HfO2 [Pca21], N on O's site next to Sc on Hf's site, charge +3, spin 1/2, on the O site with 3 Hf at a mean 2.10 Å, about C1 symmetry, nucleus: Sc with 6 O at 1.96 to 2.27 Å and 1 N at 2.29 Å, part of the defect, 2.29 Å from the atom with the most spin by DFT-HSE06 (remark: transition-metal guests' couplings missed their lab check; the electron may be partly the host's own) -> isotropic component of the ⁴⁵Sc hyperfine interaction -19.5 MHz, anisotropic hyperfine constant b of ⁴⁵Sc (A∥ = a + 2b) 3.56 MHz